Simulation summary

DFT (LDA) predicts that C7H4Br2O (space group P21/m) has a CBM effective mass of 5.82 m_0.
DFT-PBEsol gives LaY2Sc3O9 (space group Cm) (on the lattice of LaY2Lu3O9) a CBM effective mass of 1.14 m_0.